{"compound": "interstitial proton bonded to oxygen at a (10-10)-oriented 180° domain wall of wurtzite ZnO", "system": "inversion boundary IDB* with zigzag structure, defect with q = +1, periodic wall area 101 Å² per defect", "method": "LDA on r2SCAN+rVV10 geometries", "remark": "not checked against measurements; the defect partly reverses its neighbours; uncorrected for its images' field, which can attract the wall", "trapping energy of the defect at the domain wall, positive if attractive [eV]": 0.393, "absolute energy difference between the two domains [eV]": 0.000}
{"compound": "Al dopant on the Hf site at the 180° (100) domain wall in orthorhombic Pca2_1 Hf₀.₅Zr₀.₅O₂", "system": "tetragonal motif maintained, polar layers lined up, layer-by-layer cation alternation along the c axis, -1 charge state, defect at x = 0, y = 0, z = 0 of the nonpolar parent cell, 1 defect per 51 Å² of domain wall", "method": "LDA on r2SCAN+rVV10 geometries", "remark": "not checked against measurements; the two domains differ here, though by symmetry they shouldn't; the fixed cell favours places midway through a step; uncorrected for its images' field, which can attract the wall", "trapping energy of the defect at the domain wall, positive if attractive [eV]": -0.019}
{"compound": "Al substituting for Hf at a (011)-oriented head-to-tail 90° domain wall in ferroelectric orthorhombic HfO₂ (Pca21)", "system": "b↔c twin, operation (a,c,b), charge state -1, defect at (0, 0, 0) in the nonpolar parent cell, one defect per 74 Å² of domain wall", "method": "r2SCAN on r2SCAN+rVV10 geometries", "remark": "not checked against measurements; the periodic cell distorts the wall's potential step; the wall slides freely from some places; uncorrected for its images' field, which can attract the wall", "trapping energy of the defect at the domain wall, positive if attractive [eV]": 0.294}
{"compound": "wurtzite AlN with Sc on an Al site and O on an N site, paired, at the 180° domain wall on (11-20)", "system": "armchair IDB, q = +1, defect sites (0.333, 0.667, 0) and (0.333, 0.667, -0.5) in the nonpolar reference cell, 1 complex per 107 Å² of boundary", "method": "HSE06 on r2SCAN+rVV10 geometries", "remark": "not checked against measurements; uncorrected for its images' field, which can attract the wall", "trapping energy of the defect at the domain wall, positive if attractive [eV]": 0.084, "absolute energy difference between the two domains [eV]": 0.292}
{"compound": "Si dopant on the Hf site at the 180° (010) domain wall in orthorhombic Pca2_1 Hf₀.₅Zr₀.₅O₂", "system": "with the tetragonal pattern kept and the polar layers in register, cations ordered in planes that alternate along c, at -2% biaxial strain across the polar axis, charge 0, defect at (0, 0, 0) of the non-polar parent's cell, one defect per 53 Å² of wall", "method": "HSE06 on r2SCAN+rVV10 geometries", "remark": "not checked against measurements; the wall slides freely from some places", "trapping energy of the defect at the domain wall, positive if attractive [eV]": 0.789}
{"compound": "vacancy of Li at the 180° domain wall on (11-20) in R3c LiNbO3", "system": "Y wall, q = -1, defect at rhombohedral fractional coordinates (0.25, 0.25, 0.25) of the non-polar parent, wall area per defect 82 Å²", "method": "PBEsol on r2SCAN+rVV10 geometries", "remark": "not checked against measurements; uncorrected for its images' field, which can attract the wall", "trapping energy of the defect at the domain wall, positive if attractive [eV]": 0.091, "absolute energy difference between the two domains [eV]": 0.004}
{"compound": "a vacancy of Al paired with O in place of N at the 180° domain wall on (10-10) in wurtzite AlN", "system": "the zigzag inversion boundary IDB*, charge -2, defect at (0.333, 0.667, 0) and (0.333, 0.667, -0.5) of the non-polar parent's cell, one defect per 93 Å² of wall", "method": "PBEsol on r2SCAN+rVV10 geometries", "remark": "not checked against measurements; the defect partly reverses its neighbours; uncorrected for its images' field, which can attract the wall", "trapping energy of the defect at the domain wall, positive if attractive [eV]": 0.132, "absolute energy difference between the two domains [eV]": 0.831}
{"compound": "Ta dopant on the Hf site at the 180° (010) domain wall in orthorhombic Pca2_1 Hf₀.₅Zr₀.₅O₂", "system": "tetragonal motif maintained, polar layers lined up, layer-by-layer cation alternation along the c axis, +1 charge state, defect at x = 0, y = 0, z = 0 of the nonpolar parent cell, 1 defect per 53 Å² of domain wall", "method": "r2SCAN on r2SCAN+rVV10 geometries", "remark": "not checked against measurements; uncorrected for its images' field, which can attract the wall", "trapping energy of the defect at the domain wall, positive if attractive [eV]": 0.198, "absolute energy difference between the two domains [eV]": 0.001}
{"compound": "N in place of O at the 180° domain wall on (010) in polar orthorhombic (Pca21) Hf0.5Zr0.5O2", "system": "with the tetragonal pattern kept and the polar layers in register, cations ordered in planes that alternate along c, charge -1, defect at (0.25, 0.25, 0.25) of the non-polar parent's cell, 4-fold O site, one defect per 53 Å² of wall", "method": "r2SCAN on r2SCAN+rVV10 geometries", "remark": "not checked against measurements; uncorrected for its images' field, which can attract the wall", "trapping energy of the defect at the domain wall, positive if attractive [eV]": 0.004, "absolute energy difference between the two domains [eV]": 0.005}
{"compound": "C in place of O at the 180° domain wall on (010) in polar orthorhombic (Pca21) Hf0.5Zr0.5O2", "system": "with the tetragonal pattern reversed and the polar layers in register, which is locally Pbca, cations ordered in planes that alternate along c, charge -2, defect at (0.25, 0.75, 0.25) of the non-polar parent's cell, 3-fold O site, one defect per 53 Å² of wall", "method": "r2SCAN on r2SCAN+rVV10 geometries", "remark": "not checked against measurements; uncorrected for its images' field, which can attract the wall", "trapping energy of the defect at the domain wall, positive if attractive [eV]": 0.004, "absolute energy difference between the two domains [eV]": 0.000}
{"compound": "V_O at the 180° domain wall parallel to (110) in the polar orthorhombic Pca2₁ phase of HfO₂", "system": "with the tetragonal pattern reversed and the polar layers in register, charge +2, defect at (0.25, 0.75, 0.25) of the non-polar parent's cell, 3-fold O site, one defect per 73 Å² of wall", "method": "HSE06 on r2SCAN+rVV10 geometries", "remark": "not checked against measurements; uncorrected for its images' field, which can attract the wall", "trapping energy of the defect at the domain wall, positive if attractive [eV]": 1.014, "absolute energy difference between the two domains [eV]": 0.003}
{"compound": "vacancy of Li at the 180° domain wall on (11-20) in R3c LiTaO3", "system": "Y wall, q = -1, defect at rhombohedral fractional coordinates (0.25, 0.25, 0.25) of the non-polar parent, wall area per defect 81 Å²", "method": "PBEsol on r2SCAN+rVV10 geometries", "remark": "not checked against measurements; uncorrected for its images' field, which can attract the wall", "trapping energy of the defect at the domain wall, positive if attractive [eV]": 0.058, "absolute energy difference between the two domains [eV]": 0.002}
{"compound": "Ga replacing Al at the 180° (11-20) DW in wurtzite-phase AlN", "system": "one defect of charge 0 per 107 Å² of armchair inversion boundary", "method": "r2SCAN on r2SCAN+rVV10 geometries", "remark": "not checked against measurements", "trapping energy of the defect at the domain wall, positive if attractive [eV]": 0.002, "absolute energy difference between the two domains [eV]": 0.000}
{"compound": "Lu replacing Al at the 180° (11-20) DW in wurtzite-phase AlN", "system": "one defect of charge 0 per 107 Å² of armchair inversion boundary", "method": "r2SCAN+rVV10", "remark": "not checked against measurements", "trapping energy of the defect at the domain wall, positive if attractive [eV]": 0.026, "absolute energy difference between the two domains [eV]": 0.000}
{"compound": "P replacing N at the 180° (10-10) DW in wurtzite-phase AlN", "system": "inversion boundary IDB* with zigzag structure, defect with q = 0, periodic wall area 93 Å² per defect", "method": "r2SCAN+rVV10", "remark": "not checked against measurements", "trapping energy of the defect at the domain wall, positive if attractive [eV]": 0.032, "absolute energy difference between the two domains [eV]": 0.000}
{"compound": "head-to-tail 90° (011) domain wall in Pca2_1 HfO₂ containing the La_Hf–V_O defect complex", "system": "a twin that exchanges b and c, by the operation (a,c,b), charge +1, defect at (0.5, 0, 0.5) and (0.25, -0.25, 0.75) of the non-polar parent's cell, 3-fold O site, one defect per 74 Å² of wall", "method": "PBEsol on r2SCAN+rVV10 geometries", "remark": "not checked against measurements; the periodic cell distorts the wall's potential step; the wall slides freely from some places; uncorrected for its images' field, which can attract the wall", "trapping energy of the defect at the domain wall, positive if attractive [eV]": 0.838}
{"compound": "Y in place of Hf at the 180° domain wall on (110) in polar orthorhombic (Pca21) Hf0.5Zr0.5O2", "system": "with the tetragonal pattern reversed and the polar layers in register, cations ordered in planes that alternate along c, charge -1, defect at (0.5, 0.5, 0) of the non-polar parent's cell, one defect per 74 Å² of wall", "method": "r2SCAN on r2SCAN+rVV10 geometries", "remark": "not checked against measurements; uncorrected for its images' field, which can attract the wall", "trapping energy of the defect at the domain wall, positive if attractive [eV]": 0.094, "absolute energy difference between the two domains [eV]": 0.001}
{"compound": "La in place of Zr at the 180° domain wall on (010) in polar orthorhombic (Pca21) ZrO2", "system": "with the tetragonal pattern kept and the polar layers in register, charge -1, defect at (0, 0, 0) of the non-polar parent's cell, one defect per 54 Å² of wall", "method": "HSE06 on r2SCAN+rVV10 geometries", "remark": "not checked against measurements; the wall slides freely from some places; uncorrected for its images' field, which can attract the wall", "trapping energy of the defect at the domain wall, positive if attractive [eV]": 0.227}
{"compound": "substitutional Sc atom occupying the Li site at the (11-20) wall between 180° domains in R3c LiNbO₃", "system": "Y wall, q = +2, defect at rhombohedral fractional coordinates (0.25, 0.25, 0.25) of the non-polar parent, wall area per defect 82 Å²", "method": "PBEsol on r2SCAN+rVV10 geometries", "remark": "not checked against measurements; uncorrected for its images' field, which can attract the wall", "trapping energy of the defect at the domain wall, positive if attractive [eV]": 0.017, "absolute energy difference between the two domains [eV]": 0.000}
{"compound": "Si replacing Zn at the 180° (21-30) DW in wurtzite-phase ZnO", "system": "IDB* model, kink interval 2½ cells, step mechanism: kink motion, charge: +2, wall area per defect: 89 Å²", "method": "PBEsol on r2SCAN+rVV10 geometries", "remark": "not checked against measurements; uncorrected for its images' field, which can attract the wall", "trapping energy of the defect at the domain wall, positive if attractive [eV]": 0.186, "absolute energy difference between the two domains [eV]": 0.001}
{"compound": "O vacancy at the 180° domain wall on (100) in tetragonal BaTiO₃", "system": "a and b fixed to the SrTiO₃ lattice, q = +2, defect site (0.5, 0, 0.5) in the paraelectric reference cell, 65 Å² of wall per defect", "method": "LDA on r2SCAN+rVV10 geometries", "remark": "not checked against measurements; uncorrected for its images' field, which can attract the wall", "trapping energy of the defect at the domain wall, positive if attractive [eV]": 0.005, "absolute energy difference between the two domains [eV]": 0.001}
{"compound": "substitutional Nb atom occupying the Ta site at the (11-20) wall between 180° domains in R3c LiTaO₃", "system": "Y wall, q = 0, defect at rhombohedral fractional coordinates (0.5, 0.5, 0.5) of the non-polar parent, wall area per defect 81 Å²", "method": "HSE06 on r2SCAN+rVV10 geometries", "remark": "not checked against measurements", "trapping energy of the defect at the domain wall, positive if attractive [eV]": -0.008, "absolute energy difference between the two domains [eV]": 0.002}
{"compound": "N dopant on the O site at the 180° (010) domain wall in orthorhombic Pca2_1 HfO₂", "system": "with the tetragonal pattern kept and the polar layers in register, at -1% biaxial strain across the polar axis, charge -1, defect at (0.25, 0.25, 0.25) of the non-polar parent's cell, 4-fold O site, one defect per 53 Å² of wall", "method": "LDA on r2SCAN+rVV10 geometries", "remark": "not checked against measurements; uncorrected for its images' field, which can attract the wall", "trapping energy of the defect at the domain wall, positive if attractive [eV]": 0.012, "absolute energy difference between the two domains [eV]": 0.001}
{"compound": "a vacancy of O at the 180° domain wall on (010) in polar orthorhombic (Pca21) Hf0.5Zr0.5O2", "system": "with the tetragonal pattern kept and the polar layers in register, cations ordered in planes that alternate along c, charge +1, defect at (0.25, 0.75, 0.25) of the non-polar parent's cell, 3-fold O site, one defect per 53 Å² of wall", "method": "r2SCAN on r2SCAN+rVV10 geometries", "remark": "not checked against measurements; the wall slides freely from some places; the wall is held partway through a step, so it depends on the defects' spacing; uncorrected for its images' field, which can attract the wall", "trapping energy of the defect at the domain wall, positive if attractive [eV]": 0.119}